Computed values

formula; case; functional; remark; work function [eV]
Pb1 Se2 Sn1; ultrathin sheet, parallel bilayer, Pb-on-Sn stacking; rVV10; doubtful; 5.57